Calculated properties

Formula & Space group & Theory & Result \\
\hline
ReK2I2Cl4 & I4/mmm & r²SCAN+rVV10 & calculated band gap 1.77 eV \\
Pt3CoO6 & Cmmm & r²SCAN+U & VB1–VB2 splitting in the spin channel of the VBM 0.99 eV \\
PtFr4O4 & I4/m & r²SCAN+rVV10 & DOS at E_F with SOC 0.44 per eV per atom \\
NbNiAuAl & P4mm & r2SCAN meta-GGA & 3p orbital population per Al atom (occupied states) 2.5; band center ε_3p − E_F of occupied Al states -4.66 eV \\
β-gadolinium dihydride & - & r2SCAN meta-GGA & bare intraband plasma frequency ħω_p 3.64 eV; lowest plasmon energy ħω_pl 15.55 eV; onset of interband transitions 0.46 eV; total solar absorptance of an opaque surface 61 %; daylight transmission at 10 nm thickness 66 %; absorptive part ε_2 of the interband dielectric function averaged from 800 to 2500 nm 11 \\
LiSb2F7 & Pnma & HSE06 hybrid DFT & calculated band gap 5.93 eV \\
ZnCuY & C2/m & r2SCAN meta-GGA & Y 4d partial density of states at the Fermi level per eV per Y atom 0.93; Cu 3d partial density of states at the Fermi level per eV per Cu atom 0.080; Zn 3d partial density of states at the Fermi level per eV per Zn atom 0.009 \\
H2Te & P21/m & r²SCAN+rVV10 & H 1s partial density of states at the Fermi level per eV per H atom 0.001; Te 5s partial density of states at the Fermi level per eV per Te atom 0.026; Te 5p partial density of states at the Fermi level per eV per Te atom 0.37 \\